Relaxed structures from a DFT study of interstitial F in Ge4SeS3 (P-1)

They can include metastable forms and reference structures, such as a clean host or a free molecule. Learned potentials proposed many of the starting structures, and made any amorphous part.

A periodic cell (FGe32S24Se8, charge -1), relaxed in r2SCAN+rVV10:
65
Lattice="2.3529 -11.3034 -0.0003 -11.5463 -0.0593 -0.0006 -3.515 2.8268 -10.6645" pbc="T T T"
Ge -6.9 -7.356 -9.479
Ge -13.71 -1.826 -9.514
Ge -1.097 -7.416 -9.381
Ge -4.496 -4.601 -9.416
Ge -7.941 -1.749 -9.394
Ge -11.385 1.035 -9.434
Ge -5.643 1.057 -9.435
Ge -10.276 -4.652 -9.319
S -4.556 -2.181 -9.237
S -13.745 0.596 -9.2
S -9.254 -7.861 -9.07
S -12.687 -5.049 -9.054
S -6.909 -4.941 -9.07
S -10.326 -2.216 -9.094
S -3.435 -7.871 -9.005
S -8.012 0.658 -9.031
S -4.894 0.454 -7.217
S -4.075 -4.781 -7.08
S -10.96 0.632 -7.086
Se -6.4 -7.729 -6.953
S -9.737 -5.048 -6.983
Se -1.7 -2.095 -6.984
Se -0.558 -7.819 -6.918
Se -7.415 -2.136 -6.929
Ge -4.832 -1.885 -6.858
Ge -2.63 0.942 -6.822
Ge -9.597 -7.464 -6.692
Ge -7.338 -4.666 -6.699
Ge -1.716 -4.615 -6.709
Ge -10.741 -1.743 -6.749
Ge -8.578 1.047 -6.663
Ge -3.873 -7.323 -6.593
F -4.107 -9.233 -5.832
Ge -7.637 -6.813 -3.971
Ge -11.053 -3.904 -3.98
Ge -5.274 -3.901 -3.976
Ge -8.817 -1.123 -3.964
Ge -3.057 -1.08 -3.998
Ge -9.894 -9.537 -3.939
Ge -1.934 -6.741 -3.938
Se -6.316 -0.733 -3.789
Ge -4.278 -9.461 -3.742
Se -10.94 -6.428 -3.728
Se -5.12 -6.448 -3.708
S -8.685 -3.531 -3.655
S -2.91 -3.484 -3.679
Se -12.095 -0.759 -3.748
S -7.524 -9.188 -3.6
S -1.84 -9.134 -3.642
S 1.147 -9.148 -1.578
S -8.035 -6.361 -1.589
S -2.289 -6.307 -1.556
S -5.751 -3.535 -1.612
S 0.011 -3.498 -1.617
S -9.211 -0.695 -1.581
S -3.468 -0.65 -1.632
Ge -1.26 -9.537 -1.317
Ge -8.131 -3.946 -1.305
Ge -2.387 -3.884 -1.301
Ge -5.837 -1.099 -1.305
Ge -7.008 -9.59 -1.177
S -4.618 -9.161 -1.219
Ge -10.412 -6.795 -1.241
Ge -11.587 -1.144 -1.244
Ge -4.659 -6.744 -1.14

A periodic cell (FGe32S24Se8, charge +1), relaxed in r2SCAN+rVV10 with forces of up to 0.13 eV/Å left:
65
Lattice="2.3529 -11.3034 -0.0003 -11.5463 -0.0593 -0.0006 -3.515 2.8268 -10.6645" pbc="T T T"
Ge -6.841 -7.476 -9.479
Ge -1.09 -7.471 -9.466
Ge -10.269 -4.695 -9.453
Ge -7.992 -1.803 -9.462
Ge -4.536 -4.619 -9.412
Ge -2.273 -1.773 -9.41
Ge -11.482 0.986 -9.386
Ge -5.692 1.007 -9.375
S -12.689 -5.09 -9.202
S -10.388 -2.247 -9.204
S -9.224 -7.903 -9.148
S -3.459 -7.872 -9.119
S -6.913 -5.051 -9.15
S -4.644 -2.202 -9.111
S -13.868 0.578 -9.092
S -8.082 0.605 -9.104
S -9.769 -5.07 -7.096
S -4.022 -5.024 -7.078
S -10.956 0.592 -7.057
Se -6.35 -7.835 -6.981
Se -0.572 -7.79 -6.983
Se -7.535 -2.193 -6.97
Se -1.752 -2.151 -6.972
S -5.177 0.614 -7.024
Ge -9.605 -7.461 -6.789
Ge -3.846 -7.425 -6.763
Ge -7.398 -4.719 -6.783
Ge -1.639 -4.689 -6.785
Ge -10.781 -1.81 -6.79
Ge -5.026 -1.793 -6.738
Ge -8.577 0.946 -6.743
Ge -2.801 0.991 -6.725
F -11.621 -3.556 -4.733
Ge -9.92 -9.567 -3.989
Ge -4.17 -9.548 -4.003
Ge -7.654 -6.832 -4.007
Ge -1.966 -6.74 -3.983
Ge -5.343 -3.906 -3.998
Ge -8.942 -1.14 -3.967
Ge -3.159 -1.078 -4.006
Se -5.145 -6.433 -3.786
Se -12.174 -0.772 -3.798
Se -6.421 -0.785 -3.762
S -7.533 -9.232 -3.718
S -1.788 -9.141 -3.696
Se -10.912 -6.558 -3.701
S -2.995 -3.491 -3.722
S -8.644 -3.568 -3.562
Ge -10.728 -4.264 -3.378
S 1.18 -9.279 -1.594
S -4.625 -9.212 -1.63
S -7.965 -6.478 -1.575
S -2.321 -6.307 -1.618
S -5.708 -3.564 -1.588
S -9.319 -0.703 -1.612
S -3.53 -0.671 -1.632
S -0.098 -3.464 -1.499
Ge -2.563 -3.912 -1.375
Ge -7.016 -9.581 -1.343
Ge -1.256 -9.567 -1.334
Ge -4.688 -6.798 -1.276
Ge -5.885 -1.133 -1.264
Ge -11.686 -1.015 -1.307
Ge -10.286 -6.989 -1.002
Ge -7.982 -4.101 -0.993

A periodic cell (FGe32S24Se8, atomic moments summing to 0.7 μB), relaxed in r2SCAN+rVV10 with forces of up to 0.38 eV/Å left:
65
Lattice="2.3529 -11.3034 -0.0003 -11.5463 -0.0593 -0.0006 -3.515 2.8268 -10.6645" pbc="T T T"
Ge -2.25 -1.764 -9.472
Ge -6.886 -7.413 -9.416
Ge -1.12 -7.371 -9.428
Ge -10.323 -4.625 -9.394
Ge -4.547 -4.61 -9.381
Ge -8.043 -1.754 -9.444
Ge -11.443 1.022 -9.405
Ge -5.708 1.068 -9.377
S -13.847 0.616 -9.246
S -9.252 -7.865 -9.094
S -3.479 -7.82 -9.06
S -12.718 -5.005 -9.112
S -6.94 -4.993 -9.073
S -10.415 -2.202 -9.127
S -4.64 -2.181 -9.142
S -8.105 0.658 -9.088
S -5.135 0.658 -7.068
Se -0.616 -7.727 -6.963
S -9.785 -5.028 -7.034
S -4.008 -5.001 -7.021
Se -7.54 -2.116 -6.955
Se -1.778 -2.08 -6.957
S -10.948 0.613 -7.025
Se -6.378 -7.789 -6.93
Ge -5.004 -1.745 -6.762
Ge -2.737 1.023 -6.834
Ge -9.662 -7.429 -6.73
Ge -3.866 -7.403 -6.696
Ge -7.418 -4.641 -6.711
Ge -1.628 -4.61 -6.743
Ge -10.803 -1.784 -6.749
Ge -8.58 0.987 -6.716
F -3.475 -0.186 -4.814
Ge -7.764 -6.783 -3.966
Ge -11.053 -3.881 -3.989
Ge -5.192 -3.916 -4.024
Ge -8.832 -1.129 -3.984
Ge -10.041 -9.569 -3.944
Ge -4.211 -9.493 -3.949
Ge -2.037 -6.645 -3.886
Se -11.027 -6.407 -3.775
S -7.664 -9.188 -3.662
Se -5.238 -6.431 -3.738
S -2.754 -3.903 -3.749
S -8.657 -3.534 -3.694
Se -6.352 -0.712 -3.717
S -1.881 -9.046 -3.616
Se -12.142 -0.792 -3.645
Ge -2.949 -1.393 -3.527
S -4.717 -9.163 -1.579
S 1.05 -9.101 -1.584
S -8.126 -6.349 -1.601
S 0.056 -3.562 -1.595
S -5.711 -3.517 -1.649
S -9.23 -0.695 -1.603
S -2.336 -6.379 -1.495
S -3.563 -0.521 -1.423
Ge -7.095 -9.589 -1.307
Ge -1.346 -9.39 -1.289
Ge 1.031 -6.68 -1.272
Ge -2.345 -3.982 -1.293
Ge -8.124 -3.925 -1.347
Ge -4.759 -6.756 -1.22
Ge -5.916 -1.112 -1.225
Ge -11.542 -1.212 -1.106

A periodic cell (FGe32S24Se8, atomic moments summing to 0.6 μB), relaxed in r2SCAN+rVV10 with forces of up to 0.21 eV/Å left:
65
Lattice="2.3529 -11.3034 -0.0003 -11.5463 -0.0593 -0.0006 -3.515 2.8268 -10.6645" pbc="T T T"
F -12.138 -7.802 -9.959
Ge -6.861 -7.47 -9.459
Ge -8.029 -1.814 -9.464
Ge -2.254 -1.758 -9.468
Ge -10.274 -4.658 -9.403
Ge -4.572 -4.586 -9.423
Ge -11.473 0.983 -9.407
Ge -5.716 0.992 -9.436
S -3.669 -7.906 -9.198
S -9.209 -7.907 -9.1
S -6.944 -5.035 -9.119
S -12.693 -4.834 -9.146
S -10.387 -2.249 -9.109
S -4.644 -2.174 -9.133
S -13.862 0.59 -9.121
S -8.097 0.596 -9.114
Ge -1.568 -7.024 -8.656
S -5.158 0.642 -7.064
S -9.763 -5.086 -7.038
S -4.066 -4.97 -7.048
Se -7.544 -2.179 -6.968
S -10.927 0.573 -7.045
Se -6.388 -7.841 -6.949
Se -1.779 -2.09 -6.948
Ge -5.04 -1.761 -6.755
Se -0.387 -7.943 -6.707
Ge -9.463 -7.485 -6.732
Ge -3.919 -7.38 -6.741
Ge -7.392 -4.694 -6.733
Ge -1.696 -4.578 -6.697
Ge -10.79 -1.823 -6.732
Ge -2.758 0.849 -6.745
Ge -8.551 0.931 -6.731
Ge -9.911 -9.563 -3.994
Ge -4.14 -9.529 -3.994
Ge -7.685 -6.801 -3.991
Ge -1.894 -6.786 -3.979
Ge -11.093 -3.919 -3.989
Ge -5.324 -3.881 -4.001
Ge -8.896 -1.123 -3.956
Ge -3.092 -1.126 -4.005
Se -5.165 -6.401 -3.778
Se -12.133 -0.781 -3.783
Se -6.376 -0.746 -3.781
S -7.534 -9.199 -3.706
S -1.768 -9.186 -3.69
Se -10.929 -6.435 -3.746
S -8.728 -3.531 -3.682
S -2.946 -3.533 -3.703
S -4.607 -9.203 -1.633
S 1.168 -9.18 -1.62
S -8.076 -6.36 -1.619
S -2.302 -6.341 -1.61
S -5.795 -3.545 -1.631
S -0.022 -3.532 -1.627
S -9.285 -0.693 -1.602
S -3.491 -0.688 -1.642
Ge -7.032 -9.563 -1.323
Ge -1.22 -9.562 -1.343
Ge -10.449 -6.82 -1.273
Ge -4.667 -6.797 -1.282
Ge -8.188 -3.944 -1.334
Ge -2.4 -3.924 -1.343
Ge -5.858 -1.122 -1.292
Ge -0.127 -1.097 -1.271

A periodic cell (FGe32S24Se8, charge -1), relaxed in r2SCAN+rVV10 with forces of up to 0.17 eV/Å left:
65
Lattice="2.3529 -11.3034 -0.0003 -11.5463 -0.0593 -0.0006 -3.515 2.8268 -10.6645" pbc="T T T"
Ge -1.069 -7.443 -9.492
Ge -10.338 -4.608 -9.455
Ge -8.161 -1.705 -9.483
Ge -6.847 -7.385 -9.377
Ge -4.55 -4.625 -9.412
Ge -2.312 -1.789 -9.373
Ge -5.721 1.005 -9.393
Ge -11.483 1.011 -9.306
S -3.446 -7.889 -9.188
S -12.698 -5.078 -9.206
S -9.229 -7.855 -9.083
S -10.519 -2.186 -9.072
S -6.912 -4.99 -8.995
S -4.674 -2.229 -9.03
S -13.888 0.578 -9.048
S -8.124 0.708 -9.039
S -3.797 -5.185 -7.175
S -9.982 -5 -7.126
Se -0.6 -7.788 -6.972
S -10.96 0.611 -6.966
S -5.244 0.729 -7.044
Se -6.314 -7.773 -6.908
Se -1.787 -2.181 -6.904
Se -7.66 -2.087 -6.949
Ge -3.755 -7.515 -6.813
Ge -1.501 -4.734 -6.817
Ge -9.662 -7.347 -6.746
Ge -10.817 -1.815 -6.692
Ge -8.571 1 -6.669
Ge -2.879 0.997 -6.699
Ge -7.534 -4.627 -6.607
Ge -5.135 -1.724 -6.641
F -5.659 -3.865 -5.77
Ge -9.924 -9.551 -3.971
Ge -4.158 -9.542 -3.958
Ge -1.945 -6.756 -3.985
Ge -8.833 -1.16 -3.979
Ge -3.096 -1.142 -3.951
Ge -7.718 -6.746 -3.937
Ge -11.08 -3.889 -3.939
Se -10.979 -6.421 -3.755
S -1.785 -9.162 -3.67
Se -5.217 -6.339 -3.742
Ge -5.398 -3.768 -3.733
S -2.92 -3.533 -3.664
Se -12.137 -0.769 -3.716
Se -6.344 -0.764 -3.691
S -7.56 -9.163 -3.648
S -8.681 -3.544 -3.612
S -4.642 -9.161 -1.595
S 1.127 -9.15 -1.611
S -8.108 -6.337 -1.551
S -2.325 -6.336 -1.614
S -0.007 -3.507 -1.571
S -9.25 -0.698 -1.588
S -3.493 -0.696 -1.57
Ge -7.018 -9.586 -1.298
Ge -1.259 -9.574 -1.304
Ge -4.707 -6.735 -1.268
Ge -2.419 -3.914 -1.321
Ge 1.059 -6.733 -1.241
Ge -8.226 -3.92 -1.183
S -5.838 -3.509 -1.185
Ge -11.609 -1.148 -1.228
Ge -5.867 -1.095 -1.13

A periodic cell (FGe32S24Se8, charge -1), relaxed in r2SCAN+rVV10 with forces of up to 0.11 eV/Å left:
65
Lattice="2.3529 -11.3034 -0.0003 -11.5463 -0.0593 -0.0006 -3.515 2.8268 -10.6645" pbc="T T T"
Ge -6.812 -7.478 -9.523
Ge -4.537 -4.578 -9.49
Ge -2.341 -1.687 -9.481
Ge -12.591 -7.404 -9.385
Ge -10.27 -4.684 -9.378
Ge -8.043 -1.843 -9.364
Ge -11.458 0.959 -9.418
S -6.902 -5.052 -9.252
Ge -5.676 1.04 -9.326
S -9.184 -7.938 -9.218
S -3.425 -7.82 -9.106
S -4.71 -2.145 -9.113
S -8.076 0.592 -9.069
S -13.871 0.673 -9.086
S -12.642 -5.016 -8.971
S -10.398 -2.292 -9.002
S -9.472 -5.268 -7.168
S -4.214 -4.954 -7.175
S -10.983 0.677 -7.071
Se -6.355 -7.82 -7
Se -1.881 -2.038 -6.962
S -5.155 0.643 -6.992
Se -0.507 -7.749 -6.929
Se -7.513 -2.237 -6.912
Ge -9.473 -7.591 -6.839
Ge -3.871 -7.284 -6.779
Ge -7.176 -4.798 -6.849
Ge -5.006 -1.785 -6.727
Ge -8.626 0.959 -6.727
Ge -2.764 1.026 -6.71
Ge -1.694 -4.579 -6.587
Ge -10.895 -1.791 -6.627
F -11.414 -3.956 -6.027
Ge -9.921 -9.538 -3.976
Ge -4.131 -9.513 -3.998
Ge -7.69 -6.769 -4.016
Ge -1.93 -6.711 -3.975
Ge -5.298 -3.852 -3.965
Ge -8.869 -1.14 -3.968
Ge -3.068 -1.098 -3.987
Se -5.18 -6.38 -3.777
Se -10.976 -6.35 -3.765
S -7.543 -9.175 -3.695
S -1.763 -9.129 -3.674
Ge -11.16 -3.789 -3.738
S -8.715 -3.534 -3.658
Se -12.119 -0.756 -3.713
Se -6.356 -0.732 -3.736
S -2.91 -3.49 -3.639
S -4.624 -9.175 -1.638
S 1.15 -9.112 -1.613
S -8.076 -6.35 -1.645
S -2.315 -6.298 -1.585
S -5.773 -3.532 -1.596
S -9.256 -0.698 -1.592
S -3.471 -0.658 -1.605
Ge -7.017 -9.574 -1.328
Ge -1.231 -9.54 -1.323
Ge -4.69 -6.759 -1.26
Ge -10.459 -6.747 -1.292
Ge -8.175 -3.936 -1.327
S -0.035 -3.473 -1.297
Ge -5.832 -1.115 -1.25
Ge -2.44 -3.891 -1.225
Ge -11.623 -1.098 -1.165

A periodic cell (FGe32S24Se8, atomic moments summing to 0.6 μB), relaxed in r2SCAN+rVV10 with forces of up to 0.12 eV/Å left:
65
Lattice="2.3529 -11.3034 -0.0003 -11.5463 -0.0593 -0.0006 -3.515 2.8268 -10.6645" pbc="T T T"
Ge -12.593 -7.453 -9.452
Ge -13.755 -1.81 -9.478
Ge -8.018 -1.751 -9.496
Ge -6.859 -7.391 -9.446
Ge -10.268 -4.629 -9.361
Ge -4.505 -4.612 -9.385
Ge -11.44 1.05 -9.409
Ge -5.679 1.059 -9.446
S -3.437 -7.821 -9.166
S -4.584 -2.187 -9.158
S -8.079 0.673 -9.158
S -9.23 -7.84 -9.092
S -12.662 -5.037 -9.094
S -6.892 -4.982 -9.062
S -10.386 -2.196 -9.123
S -13.823 0.611 -9.147
S -10.932 0.636 -7.063
S -5.145 0.654 -7.096
Se -6.333 -7.785 -6.96
Se -0.561 -7.767 -6.95
S -9.745 -5.024 -7.009
S -3.976 -4.995 -7.043
Se -7.492 -2.124 -7.009
Se -1.717 -2.116 -6.98
Ge -3.819 -7.415 -6.758
Ge -10.758 -1.76 -6.759
Ge -4.983 -1.737 -6.802
Ge -8.541 0.987 -6.754
Ge -2.779 1.01 -6.775
Ge -9.594 -7.434 -6.724
Ge -7.366 -4.64 -6.709
Ge -1.604 -4.641 -6.73
F -4.526 -9.21 -4.545
Ge -9.875 -9.527 -3.989
Ge -1.917 -6.751 -3.978
Ge -7.688 -6.746 -4.001
Ge -11.079 -3.885 -3.995
Ge -5.3 -3.878 -4.007
Ge -8.827 -1.108 -4.002
Ge -3.003 -1.119 -4.035
Se -6.256 -0.994 -3.889
Se -5.173 -6.397 -3.797
Se -12.041 -0.761 -3.792
S -7.524 -9.137 -3.681
S -1.53 -9.135 -3.68
Se -10.958 -6.403 -3.742
S -8.711 -3.505 -3.684
S -2.906 -3.519 -3.73
Ge -3.64 -9.951 -3.168
S 1.262 -9.146 -1.596
S -8.066 -6.322 -1.615
S -2.333 -6.307 -1.614
S -5.737 -3.596 -1.613
S 0.008 -3.486 -1.63
S -3.36 -0.738 -1.639
S -9.185 -0.636 -1.629
S -4.793 -8.951 -1.363
Ge -2.387 -3.882 -1.356
Ge -7.141 -9.522 -1.315
Ge -10.427 -6.778 -1.252
Ge -4.742 -6.544 -1.297
Ge -8.157 -3.912 -1.322
Ge -5.736 -1.19 -1.296
Ge -11.559 -1.129 -1.284
Ge -1.075 -9.621 -1.24

A periodic cell (FGe32S24Se8, atomic moments summing to 0.6 μB), relaxed in r2SCAN+rVV10 with forces of up to 0.42 eV/Å left:
65
Lattice="2.3529 -11.3034 -0.0003 -11.5463 -0.0593 -0.0006 -3.515 2.8268 -10.6645" pbc="T T T"
F -4.029 -4.935 -9.921
Ge -12.58 -7.495 -9.471
Ge -6.821 -7.466 -9.47
Ge -8.049 -1.767 -9.477
Ge -2.252 -1.751 -9.462
Ge -10.255 -4.687 -9.372
Ge -11.444 0.981 -9.38
Ge -5.662 1.033 -9.386
S -9.184 -7.909 -9.097
S -3.404 -7.859 -9.118
S -12.617 -5.085 -9.085
S -7.077 -5.045 -9.138
S -10.406 -2.25 -9.121
S -4.667 -1.951 -9.144
S -13.834 0.591 -9.077
S -8.077 0.649 -9.111
Ge -4.959 -4.217 -8.543
Se -6.289 -7.792 -6.971
Se -0.53 -7.804 -6.966
S -9.783 -5.07 -6.995
Se -1.755 -2.169 -6.965
Se -7.585 -2.12 -6.957
S -10.925 0.591 -7.028
S -5.188 0.711 -6.998
S -3.729 -5.199 -6.767
Ge -3.737 -7.601 -6.736
Ge -9.568 -7.484 -6.718
Ge -7.455 -4.653 -6.693
Ge -1.391 -4.679 -6.712
Ge -10.794 -1.81 -6.745
Ge -5.087 -1.658 -6.686
Ge -8.555 0.979 -6.734
Ge -2.784 0.989 -6.699
Ge -9.912 -9.559 -3.967
Ge -4.114 -9.54 -4.01
Ge -7.673 -6.787 -3.976
Ge -1.882 -6.768 -3.99
Ge -11.067 -3.929 -4
Ge -5.27 -3.906 -4.012
Ge -8.86 -1.148 -3.984
Ge -3.08 -1.129 -3.977
Se -10.917 -6.446 -3.782
Se -5.162 -6.425 -3.771
Se -12.122 -0.787 -3.769
Se -6.345 -0.768 -3.781
S -7.531 -9.19 -3.702
S -1.745 -9.175 -3.714
S -8.686 -3.552 -3.696
S -2.902 -3.529 -3.69
S -4.599 -9.198 -1.641
S 1.163 -9.161 -1.614
S -8.047 -6.382 -1.621
S -2.286 -6.339 -1.631
S -5.768 -3.547 -1.631
S 0.001 -3.508 -1.628
S -9.236 -0.715 -1.617
S -3.458 -0.705 -1.615
Ge -6.99 -9.592 -1.35
Ge -1.252 -9.568 -1.335
Ge -10.45 -6.791 -1.257
Ge -4.648 -6.769 -1.287
Ge -8.154 -3.97 -1.341
Ge -2.396 -3.925 -1.35
Ge -11.611 -1.156 -1.282
Ge -5.822 -1.137 -1.282

A periodic cell (FGe32S24Se8, charge -1), relaxed in r2SCAN+rVV10 with forces of up to 0.12 eV/Å left:
65
Lattice="2.3529 -11.3034 -0.0003 -11.5463 -0.0593 -0.0006 -3.515 2.8268 -10.6645" pbc="T T T"
Ge -6.813 -7.462 -9.532
Ge -4.51 -4.575 -9.483
Ge -2.343 -1.679 -9.467
Ge -12.59 -7.403 -9.385
Ge -10.257 -4.669 -9.381
Ge -8.067 -1.819 -9.378
Ge -11.482 0.984 -9.428
Ge -5.706 1.049 -9.345
S -9.195 -7.906 -9.242
S -6.872 -5.035 -9.25
S -3.431 -7.815 -9.116
S -4.712 -2.151 -9.112
S -8.107 0.614 -9.081
S -13.895 0.685 -9.094
S -12.631 -5.006 -8.976
S -10.413 -2.282 -8.999
S -9.457 -5.274 -7.172
S -4.149 -4.967 -7.16
S -11.02 0.737 -7.093
Se -6.359 -7.796 -7.006
Se -1.898 -2.015 -6.958
S -5.176 0.652 -7.007
Se -0.509 -7.739 -6.933
Ge -9.459 -7.604 -6.859
Ge -7.181 -4.775 -6.853
Se -7.535 -2.214 -6.925
Ge -3.862 -7.306 -6.784
Ge -5.032 -1.77 -6.728
Ge -8.672 0.98 -6.738
Ge -2.787 1.036 -6.716
Ge -1.672 -4.556 -6.609
Ge -10.904 -1.789 -6.615
F -11.325 -3.82 -6.121
Ge -9.927 -9.534 -3.989
Ge -4.144 -9.51 -4.007
Ge -7.697 -6.761 -4.024
Ge -1.941 -6.706 -3.986
Ge -5.318 -3.847 -3.97
Ge -8.89 -1.13 -3.976
Ge -3.087 -1.09 -3.995
Se -10.986 -6.355 -3.78
Se -5.188 -6.375 -3.782
S -7.551 -9.165 -3.703
S -1.777 -9.123 -3.681
Ge -11.186 -3.799 -3.741
S -8.752 -3.523 -3.655
Se -12.133 -0.756 -3.726
Se -6.371 -0.729 -3.74
S -2.938 -3.479 -3.64
S -8.083 -6.344 -1.653
S -4.633 -9.168 -1.644
S 1.143 -9.106 -1.624
S -2.321 -6.29 -1.596
S -5.793 -3.526 -1.599
S -9.278 -0.687 -1.597
S -3.486 -0.649 -1.611
Ge -7.027 -9.565 -1.331
Ge -1.239 -9.532 -1.33
Ge -4.697 -6.752 -1.269
Ge -10.465 -6.743 -1.304
Ge -8.192 -3.931 -1.322
S -0.055 -3.462 -1.321
Ge -5.848 -1.108 -1.251
Ge -2.46 -3.884 -1.231
Ge -11.644 -1.086 -1.181

A periodic cell (FGe32S24Se8, charge -1), relaxed in r2SCAN+rVV10:
65
Lattice="2.3529 -11.3034 -0.0003 -11.5463 -0.0593 -0.0006 -3.515 2.8268 -10.6645" pbc="T T T"
Ge -6.952 -7.37 -9.461
Ge -2.26 -1.803 -9.514
Ge -11.539 1.058 -9.487
Ge -1.102 -7.459 -9.372
Ge -4.53 -4.677 -9.394
Ge -8.05 -1.701 -9.39
Ge -5.728 0.999 -9.402
Ge -10.302 -4.611 -9.323
S -13.913 0.568 -9.261
S -4.624 -2.276 -9.188
S -9.326 -7.807 -9.109
S -12.695 -5.086 -9.065
S -6.934 -4.951 -9.063
S -10.425 -2.172 -9.094
S -3.468 -7.904 -9.029
S -8.1 0.68 -8.971
S -4.934 0.449 -7.189
S -11.284 0.698 -7.171
S -9.777 -5.013 -6.987
S -4.031 -4.989 -7.037
Se -1.801 -2.142 -6.987
Se -0.585 -7.85 -6.912
Se -6.483 -7.73 -6.944
Se -7.499 -2.112 -6.934
Ge -2.619 0.886 -6.858
Ge -4.94 -1.865 -6.817
Ge -10.879 -1.622 -6.763
Ge -9.627 -7.448 -6.726
Ge -3.953 -7.417 -6.656
Ge -1.668 -4.663 -6.716
Ge -7.392 -4.637 -6.689
Ge -8.727 1.025 -6.567
F -4.596 -9.747 -5.929
Ge -9.898 -9.524 -3.954
Ge -7.673 -6.773 -3.98
Ge -1.915 -6.786 -3.959
Ge -11.098 -3.88 -3.993
Ge -5.353 -3.851 -3.962
Ge -8.887 -1.07 -3.955
Ge -3.119 -1.083 -3.999
Se -12.148 -0.75 -3.777
Ge -4.172 -9.395 -3.741
Se -10.961 -6.403 -3.732
Se -5.189 -6.366 -3.7
S -8.733 -3.492 -3.665
S -2.971 -3.493 -3.695
Se -6.384 -0.652 -3.724
S -7.502 -9.166 -3.638
S -1.714 -9.173 -3.638
S 1.195 -9.144 -1.582
S -8.087 -6.322 -1.596
S -2.32 -6.326 -1.59
S -5.824 -3.488 -1.595
S -0.057 -3.481 -1.634
S -9.285 -0.663 -1.568
S -3.483 -0.684 -1.621
Ge -1.205 -9.568 -1.301
S -4.636 -9.147 -1.291
Ge -8.207 -3.905 -1.31
Ge -2.446 -3.895 -1.333
Ge -11.666 -1.126 -1.254
Ge -5.87 -1.068 -1.253
Ge -7.038 -9.556 -1.22
Ge -10.44 -6.784 -1.241
Ge -4.686 -6.721 -1.159

A periodic cell (FGe32S24Se8, charge -1), relaxed in r2SCAN+rVV10 with forces of up to 0.14 eV/Å left:
65
Lattice="2.3529 -11.3034 -0.0003 -11.5463 -0.0593 -0.0006 -3.515 2.8268 -10.6645" pbc="T T T"
F -4.046 -4.914 -9.728
Ge -6.857 -7.427 -9.488
Ge -1.064 -7.413 -9.458
Ge -8.051 -1.768 -9.471
Ge -2.302 -1.722 -9.491
Ge -10.27 -4.708 -9.385
Ge -11.453 0.985 -9.39
Ge -5.648 1.043 -9.402
S -4.66 -1.872 -9.264
S -7.145 -5.073 -9.25
S -9.215 -7.92 -9.102
S -3.418 -7.842 -9.113
S -12.641 -5.07 -9.09
S -10.411 -2.254 -9.14
S -13.829 0.625 -9.088
S -8.072 0.651 -9.13
Ge -4.989 -4.193 -8.364
Se -6.283 -7.776 -6.986
S -9.765 -5.076 -7.018
Se -1.794 -2.185 -6.989
Se -7.585 -2.124 -6.983
S -10.917 0.588 -7.045
S -5.164 0.687 -7.025
Se -0.546 -7.796 -6.947
Ge -7.387 -4.667 -6.832
Ge -10.824 -1.819 -6.778
Ge -5.05 -1.732 -6.847
Ge -8.545 0.999 -6.761
Ge -3.689 -7.657 -6.716
Ge -9.57 -7.47 -6.732
S -3.59 -5.329 -6.676
Ge -1.347 -4.71 -6.698
Ge -2.787 0.983 -6.713
Ge -9.934 -9.533 -3.963
Ge -4.115 -9.541 -4.018
Ge -7.671 -6.781 -3.972
Ge -11.058 -3.914 -4.023
Ge -5.24 -3.931 -4.044
Ge -8.834 -1.158 -3.997
Ge -3.081 -1.136 -3.972
Ge -1.899 -6.77 -3.937
Se -12.127 -0.76 -3.773
Se -6.327 -0.766 -3.787
S -7.551 -9.188 -3.695
S -1.748 -9.181 -3.671
Se -10.928 -6.428 -3.741
Se -5.161 -6.437 -3.738
S -8.677 -3.554 -3.699
S -2.885 -3.536 -3.673
S -5.763 -3.556 -1.657
S -4.607 -9.216 -1.64
S 1.154 -9.147 -1.592
S -8.061 -6.361 -1.609
S -2.267 -6.345 -1.574
S 0.007 -3.497 -1.643
S -9.254 -0.71 -1.63
S -3.48 -0.691 -1.607
Ge -6.989 -9.59 -1.344
Ge -1.252 -9.557 -1.288
Ge -8.145 -3.949 -1.336
Ge -2.385 -3.916 -1.314
Ge -11.624 -1.152 -1.279
Ge -5.842 -1.147 -1.281
Ge -10.454 -6.773 -1.213
Ge -4.633 -6.786 -1.234

A periodic cell (FGe32S24Se8, atomic moments summing to 0.7 μB), relaxed in r2SCAN+rVV10 with forces of up to 0.26 eV/Å left:
65
Lattice="2.3529 -11.3034 -0.0003 -11.5463 -0.0593 -0.0006 -3.515 2.8268 -10.6645" pbc="T T T"
Ge -13.76 -1.81 -9.497
Ge -5.673 1.057 -9.468
Ge -6.866 -7.378 -9.433
Ge -1.052 -7.394 -9.429
Ge -4.514 -4.59 -9.405
Ge -8.003 -1.761 -9.442
Ge -11.451 1.05 -9.434
Ge -10.273 -4.629 -9.341
S -3.431 -7.823 -9.168
S -4.595 -2.174 -9.181
S -13.824 0.612 -9.175
S -8.068 0.661 -9.153
S -9.238 -7.838 -9.091
S -12.669 -5.039 -9.079
S -6.898 -4.964 -9.056
S -10.375 -2.198 -9.106
S -5.078 0.603 -7.15
S -4.008 -4.918 -7.063
S -10.995 0.647 -7.089
Se -6.353 -7.761 -6.966
S -9.741 -5.028 -6.997
Se -7.476 -2.113 -6.955
Se -1.727 -2.105 -6.984
Se -0.559 -7.789 -6.939
Ge -3.829 -7.342 -6.766
Ge -4.948 -1.764 -6.82
Ge -10.776 -1.738 -6.753
Ge -8.598 0.996 -6.758
Ge -2.74 0.984 -6.802
Ge -9.592 -7.444 -6.719
Ge -7.363 -4.637 -6.691
Ge -1.636 -4.623 -6.721
F -4.442 -9.249 -5.247
Ge -9.827 -9.548 -3.989
Ge -7.633 -6.788 -3.988
Ge -11.074 -3.893 -3.992
Ge -5.268 -3.9 -3.995
Ge -8.833 -1.101 -3.963
Ge -3.017 -1.111 -4.012
Ge -1.912 -6.76 -3.944
Se -12.049 -0.773 -3.772
Se -6.266 -0.834 -3.763
Se -10.948 -6.419 -3.739
Se -5.128 -6.433 -3.734
S -8.701 -3.505 -3.676
S -2.895 -3.518 -3.702
S -7.458 -9.173 -3.634
S -1.674 -9.177 -3.618
Ge -3.948 -9.693 -3.522
S 1.243 -9.154 -1.604
S -8.053 -6.335 -1.61
S -2.298 -6.313 -1.576
S -5.747 -3.565 -1.609
S 0.009 -3.495 -1.619
S -9.198 -0.672 -1.584
S -3.379 -0.725 -1.615
Ge -10.413 -6.792 -1.251
Ge -8.156 -3.924 -1.322
Ge -2.381 -3.886 -1.323
Ge -11.577 -1.139 -1.257
Ge -7.058 -9.563 -1.231
Ge -1.103 -9.618 -1.206
S -4.67 -9.068 -1.238
Ge -4.683 -6.642 -1.198
Ge -5.743 -1.177 -1.202
